At the r2SCAN+rVV10 level, hydrophilite (calcium chloride) shows a rms displacement at 298 K (Ca, a) of 0.136 Å, a rms displacement at 298 K (Ca, b) of 0.133 Å, a rms displacement at 298 K (Ca, c) of 0.117 Å, a rms displacement at 298 K (Cl, a) of 0.163 Å, a rms displacement at 298 K (Cl, b) of 0.163 Å and a rms displacement at 298 K (Cl, c) of 0.138 Å.
At the r²SCAN level, Tl2PbCu(NO2)6 (Fmmm) shows a rms displacement at 298 K (O, a) of 0.160 Å, a rms displacement at 298 K (O, b) of 0.155 Å and a rms displacement at 298 K (O, c) of 0.171 Å.
At the r²SCAN level, MgScInS4 (Imma) shows a rms displacement at 298 K (Mg, a) of 0.105 Å, a rms displacement at 298 K (Mg, b) of 0.110 Å, a rms displacement at 298 K (Mg, c) of 0.113 Å, a rms displacement at 298 K (Sc, a) of 0.100 Å, a rms displacement at 298 K (Sc, b) of 0.092 Å and a rms displacement at 298 K (Sc, c) of 0.097 Å.
At the r2SCAN+U level, Ca2Mo3O8 (P-1) shows a rms displacement at 298 K (Ca, a) of 0.086 Å, a rms displacement at 298 K (Ca, b) of 0.082 Å, a rms displacement at 298 K (Ca, c) of 0.080 Å, a rms displacement at 298 K (Mo, a) of 0.068 Å, a rms displacement at 298 K (Mo, b) of 0.067 Å and a rms displacement at 298 K (Mo, c) of 0.070 Å.